DFT results

## the reaction HCOOH* + Cl* → HCOO* + HCl* on Mo(110)
rev-vdW-DF2 results
remark: this method missed its lab check
activation energy Ea (reference: reactants adsorbed separately): 1.40 eV

## conversion of adsorbed CH₂CHCCH₂ and adsorbed oxygen into adsorbed CH₂CCHCH and adsorbed OH on Ru(101̄5)
optB88-vdW//rev-vdW-DF2 results
remark: the same calculation in rev-vdW-DF2 missed its lab check
activation energy Ea (reference: reactants adsorbed separately): 1.55 eV

## elementary step *AlH₃Cl + *IrCl₂ → *AlH₂Cl + *IrHCl₂ on the Ir(111) surface
RPBE//rev-vdW-DF2 results
remark: a bond is so stretched that an adsorbate may be little more than its pieces; the barrier may be far too high, as the path may not begin at the reactant's lowest pose; only an estimate, as no saddle converged
activation energy Ea (reference: reactants adsorbed separately): 0.55 eV

## the reaction CH2CHC* + O* → CHCHC* + OH* on Rh(111)
RPBE//rev-vdW-DF2 results
activation energy Ea (reference: reactants adsorbed separately): 1.42 eV